Computed values

1. rutile VO₂, vanadium-site W, 12.5% W-doped: HSEsol total spin magnetic moment of the cell 9 μ_B, max. atomic spin moment m_s 1.606 μ_B
2. Sc₂NiAs, slab cut parallel to the (010) plane, thickness: approx. 9 Å, indexing: ordered cell, substitution: Pt for outermost Ni: r2SCAN work function φ 4.08 eV
3. W2TiMoTe8 (space group P-6m2), neutral W vacancy, 36-atom cell, from the pure elements: r2SCAN (remark: doubtful: it includes the strain energy of another functional's geometry) ΔE_f 3.12 eV
4. Ag₂RhBr₆ (space group P3̄1m, trigonal), neutral O interstitial defect, supercell size: 27 atoms: HSE06+D3(BJ) D(E) averaged from about 0.4 eV below to about 0.4 eV above E_F 0.601 states/eV per atom
5. beta′-MoO₃, Mo-site Cu (site 2 of 2), 1-in-8 replacement: mTASK total spin magnetic moment of the cell 5 μ_B, max. atomic spin moment m_s 1.145 μ_B
6. (001)-oriented PdNi₂B surface (space group Cmcm, orthorhombic), 10.0-Å-thick slab: r2SCAN surface energy 2.20 J m-2
7. SnGe₂Si₅ (space group P3m1, trigonal), Si-site Co (site 4 of 10), 1-in-30 replacement: PBEsol energy of substitution 1.32 eV
8. Y4BiTe3 (space group I4/mmm): PBEsol compression modulus 67 GPa